Simulation summary

anatase TiO2 in I41/amd, F on O's site next to a vacancy of Ti, charge -3, atom: O with 2 Ti at 1.80 to 1.84 Å, 2.0 Å from the defect
functional: r2SCAN meta-GGA
Bader charge of O (ground state): -0.99 e
change in the Bader charge of O (from the perfect crystal): 0.17 e

Cu(CH3N(CH3)CH2C(CH3)O)(dmap) adsorbed on Cu(111), dmap: 1-dimethylamino-2-propoxide
functional: RPBE//rev-vdW-DF2
remark: the same calculation in rev-vdW-DF2 missed its lab check
formation energy (against Cu(s), CH4(g), H2O(g), NH3(g) and H2(g)): 13.14 eV

reaction SiOCH(CH2N(CH3)2)(CH3)* → dmap* + Si* on Ni(111), dmap: 1-dimethylamino-2-propoxide
functional: rev-vdW-DF2
remark: not checked against measurements
reaction energy (each species adsorbed separately): 0.44 eV

BO⁺ + I + 2e⁻ channel in electron ionization of gaseous BOI
functional: B2GP-PLYP-D3(BJ)//ωB97X-D3(BJ)
remark: not checked against measurements
thermochemical threshold energy at 0 K: 16.64 eV

bare W(110), reaction HfCl4 → HfCl3* + Cl* at a full inhibitor layer of 1,3-dimethylimidazol-2-ylidene (bound by IMe → C5H7N2* + ½ H2; 3.4 per nm²), 1.48 nm² cell
functional: r²SCAN+rVV10
remark: not checked against measurements; from a constrained structure, not a true saddle; the inhibitors move aside, over an unknown barrier; the top may be a constrained point on the way into the layer
transition-state energy (relative to the separated reactants): -0.23 eV
shift of the transition-state energy by the inhibitor (inhibited less uninhibited surface, each at its best site): 2.79 eV

antipolar orthorhombic (Pbca) ZrO2 with Gd on 12.5% of the cation sites and compensating vacancies on 3.12% of the O sites, stress-free, one quasi-random Zr28Gd4O62 cell
functional: DFT-LDA
remark: not checked against measurements
shortest edge of the pseudocubic cell: 5.060 Å
middle edge of the pseudocubic cell: 5.102 Å
longest edge of the pseudocubic cell: 5.193 Å

bare TiN(100), benzotriazole adsorbed, 1.16 nm² cell, gas at 10 Pa
functional: transition-state theory on optB88-vdW//r²SCAN+rVV10
remark: not checked against measurements
log10 of the equilibrium fractional coverage by the intact molecule, ignoring reactions (250 °C): -0.2

IGZO (ZnInGaO4) in R3m, Zn vacancy, ordered cell, defect charge -2, defect density 1e20 cm⁻³, scattering by free carriers not included
functional: PBEsol (partly with r²SCAN force constants) + T-matrix and Boltzmann transport
remark: the same calculation in r2SCAN missed its lab check on dopants that give free carriers; the defect's scattering is probably a little low; the real, disordered material conducts heat much less well; a lower structure may have been missed; this charge state may not be the stable one
lattice thermal conductivity at 300 K (perpendicular to c): 18.7 W/(m K)
lattice thermal conductivity at 300 K (along c): 14.8 W/(m K)

SiO adsorbed on Si-terminated IrSi(011) (axes b < a < c)
functional: optB88-vdW//rev-vdW-DF2
remark: the same calculation in rev-vdW-DF2 missed its lab check
adsorption energy (negative if bound): -3.15 eV
formation energy (against H2O(g), SiH4(g) and H2(g)): -1.92 eV

hydroxylated monoclinic HfO2(-111), with 2.3 terminal OH and 2.3 bridging OH per nm², O atom (bonded to C and Si) of intact adsorbed SiPh(OMe)3, coverage 0.76 per nm²
functional: r²SCAN+rVV10
bond length O-C: 1.41 Å
bond length O-Si: 1.68 Å
height above the adsorbate-free surface's top heavy atom: 2.5 Å

silicon carbodiimide nitride (Si2CN4) in Aea2, S(N) center, at the 8b Wyckoff position with 1 C nearest neighbours, average distance 1.21 Å
functional: DD-RSH-CAM
remark: this method missed its lab check
highest stable charge: 1 e
lowest stable charge: -1 e

the gas-phase dissociative ionization e⁻ + WFCl → WCl + F⁺ + 2 e⁻
functional: ωB97M-V//ωB97X-D3(BJ)
remark: not checked against measurements; includes a large, rough spin-orbit shift; a ground state's spin is unsure
thermochemical threshold energy at 0 K: 23.67 eV

2H-molybdenum(IV) sulfide, Pt(Mo) center
functional: r²SCAN+rVV10
remark: this charge state isn't settled
Bader charge of the Pt atom (defect charge 0): 0.21 e

In-Ga-Zn oxide (amorphous, 2:1:2 metal atomic ratio), O atom (bonded to 1 In, 1 Ga and 1 Zn; 3.75 Å from the defect) at interstitial H (charge -1; as a hydroxyl; nearest metals Zn at 2.3 Å, Ga at 2.5 Å, Ga at 2.5 Å, Zn at 2.6 Å and Zn at 2.8 Å)
functional: r2SCAN meta-GGA
remark: such values missed their lab check; a learned potential made the glass; metals trap two of the electrons, and in HSE06 such forms are almost never as stable as charge +1
quadrupole coupling C_Q of ¹⁷O: 4.21 MHz
field-gradient asymmetry η: 0.74

fluorite-type CoSi2 in Fm-3m, vanadium (V, which isn't a vacancy) on Co's site
functional: r2SCAN meta-GGA
remark: not checked against measurements
relaxation volume: 7.3 Å³
slope of the formation energy with tensile biaxial strain in the (001) plane (minimum over orientations): -279 meV/%
slope of the formation energy with tensile biaxial strain in the (001) plane (maximum over orientations): 32 meV/%
slope of the formation energy with tensile strain under uniaxial stress along [100] (minimum over orientations): -87 meV/%
slope of the formation energy with tensile strain under uniaxial stress along [100] (maximum over orientations): 107 meV/%

pristine NiSi(010) in the Pnma setting with b as the smallest lattice parameter, O atom (in C2H3O; bonded to C, and to Si of the surface) of reacted acetic acid (split into C2H3O (on Ni and Si) and OH (on Si)), θ = 0.89 nm⁻²
functional: r²SCAN+rVV10
remark: the thin slab distorts; the surface is metastable, as it has a lower form; other products may be lower
bond length O-C: 1.37 Å
bond length O-Si (to the surface): 1.68 Å
height above the adsorbate-free surface's top heavy atom: 1.4 Å

gas-phase dissociation SnCp → Sn + Cp
functional: CCSD(T)//ωB97X-D3(BJ)
remark: not checked against measurements; an atom's spin-orbit lowering may be too small
bond dissociation energy at 0 K: 2.38 eV

SiO2 (amorphous, dried, strained and exposed Si, free OH: 1.4/nm²), C atom (in C7H5CoO2; bonded to H, 2 C and Co; one of 5 alike) of reacted CoCp(CO)2 (inserted into a surface Si-O bond), θ = 0.69 nm⁻²
functional: PBEsol ΔSCF on r²SCAN+rVV10 geometries
remark: not checked against measurements; one small patch, and a learned potential made the glass; the surface is metastable, as it has a lower form; other products may be lower
core-level C 1s binding-energy shift (relative to C bonded to H, 2 C and Co in gaseous CoCp(CO)2): 0.08 eV

gas-phase reaction Si(CH2SiMe3)(NMe2)3 → Si(NMe2)3 + CH2SiMe3
functional: a collision-limit estimate on ωB97M-V//PBE0-D3(BJ)
remark: not checked against measurements
log10 of an upper bound on the high-pressure rate constant in s⁻¹ (200 °C): -22.0
log10 of an upper bound on the high-pressure rate constant in s⁻¹ (300 °C): -14.3
log10 of an upper bound on the high-pressure rate constant in s⁻¹ (400 °C): -8.9

Si–C bond-breaking reaction between H2O and the organosilicate low-k model compound Si(CH3)2(OH)-CH3 in the aqueous phase, 3 further explicit waters, in pure water, dissociative path
functional: DLPNO-CCSD(T)/CBS//B3LYP-D4 plus ωB97M-V/SMD solvation
remark: this method missed its lab check; the change with temperature is unreliable
log10 of the Eyring rate per bond in s⁻¹ (80 °C, in pure water): -20.8
log10 of the Eyring rate per bond in s⁻¹ (160 °C, in pure water): -16.2

reaction Rh(cyclo[CH2CHCHCHCHCH])(MeCp)* → Rh(MeCp)* + cyclo[CH2CHCHCHCHCH]* on Rh(211)
functional: harmonic transition-state theory on optB88-vdW//rev-vdW-DF2
remark: the same calculation in rev-vdW-DF2 missed its lab check on barriers; a bond is so stretched that an adsorbate may be little more than its pieces
log10 of the forward rate constant in s⁻¹ (200 °C): 9.6
log10 of the forward rate constant in s⁻¹ (300 °C): 10.2
log10 of the forward rate constant in s⁻¹ (400 °C): 10.7

electron-attachment-induced SiH3 loss from gas-phase Ti(SiH3)Cl3 giving TiCl3⁻
functional: CCSD(T)//ωB97X-D3(BJ)
remark: not checked against measurements; some of this molecule's thresholds have a large triples correction
thermochemical threshold energy at 0 K: -0.14 eV

bare Mo(110) surface, reaction Mo(NtBu)2(NMe2)2 → Mo(NtBu)2(NMe2)* + NMe2* (Mo(NtBu)2(NMe2)2 = bis(tert-butylimido)bis(dimethylamido)molybdenum) at a full inhibitor layer of bis(dimethylamino)dimethylsilane (bound by SiMe2(NMe2)2 → SiC6H17N2* + ½ H2; 2.0 per nm²), 1.54 nm² surface unit cell
functional: r²SCAN+rVV10
remark: not checked against measurements; a product has no bond to the surface, and might desorb; the inhibitors move aside, over an unknown barrier
reaction energy (from the separated reactants to the adsorbed products): -0.19 eV

Ga and Lu co-doped wurtzite AlN (16.7% and 16.7% of cation sites, respectively), fully relaxed, single Al32Ga8Lu8N48 SQS, single domain
functional: r²SCAN+rVV10
remark: this method missed its lab check
piezoelectric constant d33: 8.6 pm/V
piezoelectric constant d31: -3.5 pm/V
piezoelectric constant d15: -3.3 pm/V
piezoelectric constant d33,f of a clamped film (along c): 5.72 pm/V

platinum monosilicide (PtSi) in Pnma, unsupported (010) film with a thickness of 1.08 nm, made, 6 atomic layers thick, [100] transport direction, T = 300 K
functional: PBEsol on rescaled r²SCAN geometries
remark: not checked against measurements
ballistic conductance per width (Fermi level shifted by -0.2 eV): 5.30 G₀/nm
ballistic conductance per width (Fermi level shifted by -0.1 eV): 5.28 G₀/nm
ballistic conductance per width (Fermi level shifted by +0.1 eV): 5.71 G₀/nm
ballistic conductance per width (Fermi level shifted by +0.2 eV): 4.97 G₀/nm

gaseous (SiH3)2O⁺, doublet, cation of: disiloxane
functional: ωB97X-D3(BJ)
largest H-Si-O angle (at the central atom): 114 degrees

glassy Ga2O3, Ga atom (neighbours O at 1.84, 1.92 and 1.97 Å; H at 1.52 Å; nearest metal Ga at 2.89 Å; 1.52 Å from the defect) at interstitial H (charge -1; as H on metal; nearest metals Ga at 1.5 Å, Ga at 2.3 Å, Ga at 3.0 Å, Ga at 3.4 Å and Ga at 3.5 Å)
functional: LAK on r²SCAN geometries
remark: such values missed their lab check; a learned potential made the glass; usually not the lowest form at this charge; includes a lasting rearrangement of the glass; the sign means little, as η is near 1
quadrupole coupling C_Q of ⁷¹Ga: -29.6 MHz
field-gradient asymmetry η: 0.97

CuAu-I AlGaAs2, Be(Al) center, ordered phase of the alloy
functional: DD-RSH-CAM
remark: this method missed its lab check
highest stable charge: 0.00 e
lowest stable charge: -1 e

intermediate of the gas-phase ligand exchange MoHCp(CO)3 + AlH3 → MoH2(CO)3 + AlH2Cp, total spin 0, having both the existing and the new bonds
functional: PW6B95-D3(BJ)//ωB97X-D3(BJ)
remark: not checked against measurements
enthalpy at 298 K relative to the separated reactants: -15.2 kJ/mol

the reaction AlFI2* → AlI2* + F* on Al/Ni-terminated NiAl(110)
functional: optB88-vdW//rev-vdW-DF2
remark: this method puts whole depositions too far uphill; a bond is so stretched that an adsorbate may be little more than its pieces
reaction energy (each species adsorbed separately): 0.70 eV

2H-aluminium nitride, (Va(N)–Va(Al)) defect complex, charge +1, spin 1/2, about C1 symmetry, nucleus: Al with 4 N at 1.87 to 1.90 Å, 1.87 Å from the atom with the most spin
functional: r²SCAN on HSE06 geometries
quadrupole coupling eQVzz/h of ²⁷Al: 3.65 MHz
net spin on the atom (in its Voronoi cell): -0.003 electrons

ZnO:Cd (P63mc, [Cd] = 1.2×10²¹ cm⁻³, 2.78% of Zn sites), periodic neutral impurities, r2SCAN lattice of the undoped host, spin-orbit coupling neglected
functional: TASK on r²SCAN geometries
remark: not checked against measurements
shift of the valence band edge on doping (aligned at the host's cores): 0.021 eV
spectral weight kept by the valence band edge: 98 %
share of the valence band edge on Cd: 0.8 %
shift of the conduction band edge on doping (aligned at the host's cores): -0.039 eV
spectral weight kept by the conduction band edge: 100 %
share of the conduction band edge on Cd: 3.7 %